Simulation summary

Compound & Case & Method & Remark & H–O bond length at the defect [Å] & H···O distance from the defect H atom to the nearest acceptor it points toward [Å] \\
\hline
antiferrodistortive strontium titanate & Na-H pair (Na_{Sr}–H_{i}), charge state 0, C1 symmetry, close to Cs & RPBE at r2SCAN's lattice & the perfect host has unstable modes in r2SCAN & 0.969 & 2.217 \\